At the RPBE on r2SCAN+rVV10 geometries level, (0001)-oriented wurtzite AlN between short-circuited oxygen-terminated IrO2(101) electrodes (8 cation planes thick, rutile IrO2 strained to fit the film, single domain, polarized from bottom to top, with one N vacancy in the outermost layer at the top interface, one per 50 Å², neutral cell) (remark: not checked against measurements; an electrode reconstructed) shows a vacancy formation energy (relative to N2 at 0 K, uncorrected) of 2.64 eV.